Simulation summary

Compound; Case; Theory; Remark; Core-level Mg 2p3/2 binding-energy shift (relative to Mg bonded to 10 C in gaseous MgCp2) [eV]
hydroxylated MgO(111) surface with 13.1 bridging OH groups per nm²; "Mg atom (in HMgO; bonded to O, and to 3 O of the surface) of the adsorbed product of the step O-Mg(C5H5)* + H2O → O-Mg(OH)* + CpH (earlier: MgCp2 binds at O-H and loses Cp as CpH), θ = 1.09 nm⁻²"; PBEsol ΔSCF on r2SCAN+rVV10 geometries; "not checked against measurements; the product may have lower forms"; -4.26